Calculated properties

formula  system  theory  remark  net Pt growth per cycle (200 °C) [atoms/nm²]  net Si growth per cycle (200 °C) [atoms/nm²]  net Pt growth per cycle (300 °C) [atoms/nm²]  net Si growth per cycle (300 °C) [atoms/nm²]
thermal ALD of PtSi on Si-terminated PtSi(011) (b < a < c setting) using PtF$_6$ followed by SiH$_3$Cl  doses: 10 Pa for 2 s then 100 Pa for 10 s, with 5 s purges  a mean-field microkinetic model on RPBE//rev-vdW-DF2 (worse than guessing on published processes)  this model missed its lab check; some by-products' volatility is assumed; saturation is unsure, as dense layers rebuild the surface; no growth of PtSi; that may be false, as this functional puts deposition too far uphill  0.00  0.00  0.00  0.00